[r2SCAN] hexagonal Pd2Si (No. 189), substitutional Au on the Pd site (AuPd), the lowest of the inequivalent sites: q_Bader(Au) = -0.34 e, μ(Au) = 0 μ_B, V_rel = 3.0 Å3, shortest Au-Si interatomic distance = 2.63 Å, shortest Au-Pd interatomic distance = 2.79 Å
[PBEsol on HSE06 geometries] monoclinic ZrO2, Cl–N defect pair (ClO–NO), charge -1, spin 1/2, on the O site with 4 Zr at a mean 2.21 Å and the O site with 3 Zr at a mean 2.09 Å, about C1 symmetry, nucleus: N with 4 Zr at 2.13 to 2.24 Å, part of the defect, 4.81 Å from the atom with the most spin: a_iso(¹⁴N) = -0.09 MHz, dipolar hyperfine coupling T of ¹⁴N (A∥ = A_iso + 2T) = -0.02 MHz, e²Qq/h (¹⁴N) = -0.72 MHz, N↑ − N↓ in the atom's Voronoi cell = 0.000 electrons
[HSE06 (partly with r2SCAN force constants) + T-matrix and Boltzmann transport] c-BN, substitutional H on the N site (HN), neutral, H relaxed off the site (remark: the same calculation in r2SCAN missed its lab check; from a small supercell, whose images affect the defect strongly; rough, as a distortion around the defect is nearly unstable): k_L (300 K, defect conc. 1e17 cm⁻³) = 900 W/m·K, lattice thermal conductivity κ_L (300 K, 1e18 defects/cm³) = 860 W/m·K, κ_lat(300 K) at a defect concentration of 1×10¹⁹ cm⁻³ = 662 W/m·K, lattice contribution to the thermal conductivity at 300 K with 1 × 10²⁰ defects per cm³ = 310 W/m·K, lattice thermal conductivity at 300 K for a defect concentration of 1 × 10²¹ cm⁻³ = 100 W/m·K
[r2SCAN ΔSCF] amorphous In-Ga-Zn oxide (In:Ga:Zn = 10:1:1), O atom (of a hydroxyl; neighbours In at 2.16 Å (which has 6 O), In at 2.22 Å (5 O), In at 2.46 Å (6 O); H at 0.970 Å; 0.97 Å from the defect) at interstitial H (charge +1; as a hydroxyl; nearest metals In at 2.5 Å, In at 2.6 Å, In at 2.6 Å, In at 2.8 Å and In at 3.1 Å) (remark: a learned potential made the glass; includes a lasting rearrangement of the glass; without the cell's charged background, about 0.2 eV higher per unit of positive charge): O 1s XPS binding energy shift vs. the mean over O atoms in the defect-free film = 1.60 eV
[r2SCAN ΔSCF on r2SCAN+rVV10 geometries] OH-terminated α-cristobalite SiO2(101) bearing 4.9 single Si–OH groups per square nanometer, C atom (bonded to H, O and 2 C) of intact adsorbed GaMe2(OiPr), coverage 0.61 per nm² (remark: not checked against measurements): core-level C 1s binding-energy shift (relative to C bonded to H, O and 2 C in gaseous GaMe2(OiPr)) = 0.22 eV, initial-state part of the C 1s shift (relative to C bonded to H, O and 2 C in gaseous GaMe2(OiPr)) = 0.82 eV, final-state (screening) part of the C 1s shift (relative to C bonded to H, O and 2 C in gaseous GaMe2(OiPr)) = -0.60 eV
[r2SCAN+rVV10 with HSE06 band edges] tetragonal ordered AlSb0.5As0.5 (No. 115), substitutional Pd on the Al site (PdAl), an ordered alloy, in the growth that favours it most, with chemical potentials relative to the elements of -1.36 eV for Pd and -0.48 eV for Al (remark: the defect may not keep this charge in a larger cell; not checked against measurements): E_f(q = +2, E_F = E_VBM) = 2.82 eV
[HSE06 ΔSCF on r2SCAN geometries] amorphous oxide with a metal composition of In:Ga:Zn = 1:4:1, O atom (neighbours Ga at 1.86 Å (which has 5 O), Zn at 1.96 Å (4 O), Ga at 1.98 Å (5 O), Ga at 2.22 Å (4 O); 2.44 Å from the defect) at interstitial H (charge -1; as H on metal; nearest metals Ga at 1.6 Å, Zn at 2.4 Å, Ga at 2.8 Å, Zn at 2.9 Å and Ga at 3.0 Å) (remark: not checked against measurements; a learned potential made the glass; usually not the lowest form at this charge; without the cell's charged background, about 0.2 eV higher per unit of positive charge): O 1s XPS binding energy shift vs. the mean over O atoms in the defect-free film = 0.02 eV
[LAK on r2SCAN geometries] amorphous In-Zn oxide (In:Zn = 1:3), Zn atom (bonded to 4 O; 3.45 Å from the defect) at an O vacancy holding one H (charge +1; as H on metal; the missing O was bonded to 4 Zn; nearest metals Zn at 1.9 Å, Zn at 2.0 Å, Zn at 2.1 Å, Zn at 2.7 Å and Zn at 3.4 Å) (remark: such values missed their lab check; a learned potential made the glass): ⁶⁷Zn quadrupole coupling constant (C_Q) = 19.5 MHz
[transition-state theory with Eckart tunneling on r2SCAN-D4//ωB97X-D3(BJ) (ωB97X-V for some structures)] protonolysis reaction WH2(O)Cl2(g) + H2(g) → WH3(O)Cl(g) + HCl(g) (remark: the same calculation in ωB97M-V missed its lab check on rates): log10 k at 100 °C (high-pressure limit, k in cm³ molecule⁻¹ s⁻¹) = -26.6, log10 k at 200 °C (high-pressure limit, k in cm³ molecule⁻¹ s⁻¹) = -23.5, log10 k at 300 °C (high-pressure limit, k in cm³ molecule⁻¹ s⁻¹) = -21.5, log10 k at 400 °C (high-pressure limit, k in cm³ molecule⁻¹ s⁻¹) = -20.1
[HSE06 on r2SCAN geometries] hexagonal AlN (No. 186), Ni on Al's site at the threading edge (a-type) dislocation, Burgers vector 1/3⟨11-20⟩, line along [0001], glide plane (1-100), core structure: 4 ring, one defect per 10.0 Å of line (remark: not checked against measurements): stable q (core site, E_F − E_V = E_g/2) = -1 e, stable q (bulk site, E_F − E_V = E_g/2) = -1 e, charge transition level ε(+1/0) at the dislocation core, relative to the bulk VBM = 1.06 eV, charge transition level ε(0/-1) at the dislocation core, relative to the bulk VBM = 1.80 eV, bulk defect level (+1/0) above E_v = 0.16 eV, bulk defect level (0/-1) above E_v = 2.21 eV
[LAK on r2SCAN geometries] amorphous In-Ga-Zn oxide (In:Ga:Zn = 1:3:6), O atom (bonded to 1 Ga and 3 Zn; 3.11 Å from the defect) at an O vacancy with one H 4.0 Å away (charge -1; as H on metal; the missing O was bonded to 2 Ga and 2 Zn; the metals nearest to the vacant site are Ga at 1.3 Å, Zn at 1.8 Å, Zn at 2.0 Å, Zn at 3.1 Å and Ga at 3.6 Å) (remark: such values missed their lab check; a learned potential made the glass; metals trap two of the electrons, and in HSE06 such forms are almost never as stable as charge +1; includes a lasting rearrangement of the glass): ¹⁷O quadrupole coupling constant (C_Q) = 2.15 MHz
[ωB97M-V/SMD//B3LYP-D4] cleavage of the Y–O bond by H3PO4 in water for the Y(OH)2(H2O)-OY(OH)2(H2O) cluster model of Y2O3, 3 further explicit waters, etchant at 1 mol/L, a path on which the metal first binds the new group (remark: this method missed its lab check; the metal has fewer neighbors than in many solids, so may react far more easily than its film; the metal may hold too few waters; ωB97M-V's barriers on metals are below measured ones; forms with a further bridge, which can be much lower, were left out): Gibbs free energy barrier at 25 °C (largest rise from the reactants or any preceding minimum, including off-path minima) = 46.8 kJ mol⁻¹, log10(k_Eyring/s⁻¹) per bond at 25 °C with 1 mol/L etchant = 4.6
[r2SCAN+rVV10//rev-vdW-DF2] reaction MoH2(EtCp)2* → MoH2(cyclo[C(CH2CH2)CHCHCHCH])(EtCp)* + H* on Mo(110) precovered with 1.7 (EtCp) per nm², 1.75 nm² cell (remark: the same calculation in rev-vdW-DF2 missed its lab check on clean surfaces' barriers): apparent activation energy relative to the gas-phase reactant = -3.26 eV, transition-state destabilization relative to the clean surface, both energies referenced to the gas (positive = less stable) = 1.25 eV
[PBE0-D3(BJ)/SMD//B3LYP-D4] cleavage of the Ge–Ge bond in Ge(GeH3)(OH)2-GeH3 (Ge cluster model) by F⁻ in aqueous solution, 1 further explicit water, etchant at 1 mol/L, associative path (remark: this method missed its lab check; with so few waters the separated reactants lie too high, so the etchant seems too reactive): Gibbs free energy of the product complex relative to the separated reactants at 25 °C = 8.4 kJ mol⁻¹
[PBEsol] Ge(100)-(2×1), with one OH and one H on each dimer, and every OH on the same side of the row, band of the N-C stretch of CH2 bonded to C and N (mixed with the C-C stretch of CH3 bonded to C; rock of CH3 bonded to C; 2 modes per cell) at the reacting site after the step O-H* + Hf(NEtMe)4 → O-Hf(NEtMe)3* + HNEtMe, 1.3 nm² cell (remark: the product may have lower forms): intensity-weighted band center in the harmonic approximation = 871 cm^-1
[HSE06] MgZnSe2 (P-4m2), C on Mg's site, an ordered alloy: d_NN(C–Se) at q = -1 = 1.73 Å, C off-site displacement, q = -1 = 2.91 Å, d_NN(C–Se) at q = -2 = 1.81 Å, C off-site displacement, q = -2 = 3.00 Å
[r2SCAN] an O vacancy with 2 N in place of 2 O beside it near the interface of amorphous HfO2 on amorphous In2O3, 1.3 Å into the amorphous In2O3 from interface 1 (remark: one site in one model; the glass itself may hold the carrier; the defect moves or rebonds away from this site; an unsure charge correction; the same calculation in HSE06 missed its lab check): +6/+5 CTL referenced to the VBM of amorphous In2O3 = 0.85 eV
[RPBE on r2SCAN geometries] cubic RuTi (No. 221), Nb diffusion via vacancies, on Ru's site, paired with a vacancy of Ru (remark: the same calculation in r2SCAN missed its lab check; a structure wasn't relaxed in its final electronic state; an upper bound): E_a for diffusion at constant c_v = 3.89 eV
[HISS] P-substituted Si dangling-bond site (two Si and one O back-bonds) near the HfSiO4/Si(001) interface, 0.6 Å into the Si from interface 2, the lower (001) face of Si against HfSiO4 (remark: one site in one model; shallow levels aren't counted): stable charge q for E_V ≤ E_F ≤ E_C of Si = 0.00 e
[HSE06 (partly with r2SCAN force constants) + T-matrix] beta-Ga2O3 (No. 12), substitutional Ni on the Ga site (NiGa), octahedral Ga site, charge -1, 2 unpaired electrons (remark: not checked against measurements; the defect's scattering is probably a little low; a charged defect's resonance can depend on the cell's size; leaves out scattering by the defect's spin or reorientation): lowest resonance frequency of phonon scattering from scattering phase shifts, sharp and broad resonances alike = 5.1 THz
[BEEF-vdW on rev-vdW-DF2 geometries] bare (110)-oriented tantalum surface, ordered monolayer of the phosphonic acid C7H9O3P (R-PO(OH)2 → RPO3H* + ½ H2, R = benzyl), 5.21 molecules per nm², 2 per cell (remark: this kind of calculation missed its lab check; such changes were mostly too negative): work function change upon coating = -2.49 eV
[rev-vdW-DF2] reaction Ru(MeCp)2* → Ru(MeCp)* + (MeCp)* on Ru(0001) precovered with 10.1 H per nm², 1.59 nm² cell (remark: the search may have missed a lower arrangement of the layer; DFT didn't follow the whole path): d_TS(Ru-C), breaking bond = 2.19 Å, rigid-slab imaginary frequency at the first-order saddle point, given as a positive number = 67 cm^-1, total net Bader charge of the adsorbed species in the TS geometry = -0.08 e, ZPVE correction to the forward barrier height = -0.09 eV
[TASK] interstitial hydrogen near the interface between amorphous La2O3 and the underlying amorphous HfO2, 0.7 Å into the amorphous La2O3 from interface 1, bonded to 1 O at charge +1, bonded to 1 Hf + 2 La at charge -1 (remark: one site in one model; shallow levels aren't counted; its depth differs with its charge): stable defect charge at E_F − E_V = 0, with E_V that of a-La2O3 = 1 e, stable charge state with the Fermi level at the conduction band minimum of a-La2O3 = -1 e
[HSE06 ΔSCF on r2SCAN+rVV10 geometries] bare, unpassivated (001) surface of the monoclinic polymorph of HfO2, surface Hf atom (bonded to 4 O, and to N of the adsorbate; 0.7 Å below the adsorbate-free surface's top heavy atom) beside intact adsorbed SiMe2(NMe2)2, coverage 0.95 per nm² (remark: its lab check passed, but had no case like this; the surface is metastable, as it has a lower form; a bond of the surface opens; less sure for a transition metal in a compound): ΔE_B(Hf 4f7/2) relative to the substrate line = 0.16 eV